First-principles data

Compound	Symmetry	Functional	Result
ZnI2	I-42d	r2SCAN+rVV10	total magnetic moment per atom 0.00 μ_B/atom
L12 ZrPt3	Pm-3m	PBE	total magnetic moment per atom 0.00 μ_B/atom
GaCuMn2Ba2P4	P42/nmc	r2SCAN	total magnetic moment per atom 0.00 μ_B/atom
Ca3ZnN4	P4/mmm	r2SCAN	maximum local magnetic moment 0.26 Bohr magnetons; μ_0M_s 0.00 T; unsigned degree of spin polarisation at EF 0.0 %; ferromagnetic stabilization energy relative to the lowest competing magnetic order -45 meV per magnetic atom